{"compound": "Si2Cl6 adsorbed on TiN(111) with O occupying all sites of the next N layer", "system": "not dissociated, surface concentration 1.08E14 cm-2", "method": "r2SCAN+rVV10", "remark": "an idealized termination", "closest nonbonded contact between adsorbate Cl and surface Ti [Å]": 3.84, "largest Si-Si bond length change upon adsorption [Å]": 0.031, "largest change in silicon-chlorine bond length on adsorption [Å]": 0.002}